First-principles data

The point defect H$_{i}$ in 3R-tungsten disulfide was studied in r2SCAN+rVV10 with HSE06 band edges, where its donor level (+/0) above E$_v$ equals 1.11 eV, its donor level (+/0) below E$_c$ equals 0.50 eV, its acceptor level (0/-) above E$_v$ equals 1.29 eV and its acceptor level (0/-) below E$_c$ equals 0.32 eV.